Calculated properties

SCAN gives BeCd$_{2}$HgTe$_{4}$ (space group No. 6) (remark: doubtful: it includes the strain energy of another functional's geometry) a formation energy from the elements of -0.35 eV per atom.